Calculated properties

* a-HfO2 with an OH site density of 6.7 sites/nm², B2H6 adsorbed, 1.19 nm² cell: transition-state theory on ωB97M-V//r2SCAN+rVV10 (remark: not checked against measurements; one patch of a glass that a learned potential made) Arrhenius activation energy Ea,des for desorption of the intact molecule, T = 250 °C 0.52 eV, log10 of the rate coefficient for molecular desorption in s⁻¹ at 150 °C 9.0, log10 of the rate coefficient for molecular desorption in s⁻¹ at 250 °C 10.2, log10 of the rate coefficient for molecular desorption in s⁻¹ at 350 °C 11.0, log10 of the rate coefficient for molecular desorption in s⁻¹ at 450 °C 11.6